Ag2CdSiSSe3 in Cm, -1% biaxial strain in the (001) plane | HSE12 | lowest zone-centre optic mode frequency (negative when imaginary) 36.63 cm-1
defect chalcopyrite CdAl2Se4 | SOGGA | lowest zone-centre optic mode frequency (negative when imaginary) 64.06 cm-1 | average electronic part of the relative permittivity 6.607 | long-wavelength index of refraction (isotropic average) 2.570 | optical anisotropy Δn (n_e − n_o) -0.022
Ca2PbBr6 in C2/m, biaxial ε_∥ = -1.2%, (001) plane | rVV10 | lowest zone-centre optic mode frequency (negative when imaginary) 17.17 cm-1
TaPt2 in Immm, [100]–[010] shear strain: +3.6% | PET-MAD-S 1.6 (machine-learned potential) | lowest zone-centre optic mode frequency (negative when imaginary) 98.35 cm-1